Calculated properties

According to SevenNet-l3i5 (machine-learned potential), ordered Mg0.5Cd0.25Zn0.25S in P4/mmm, No. 123 (remark: without LO-TO splitting) has an ω_max(Γ) of 262 1/cm.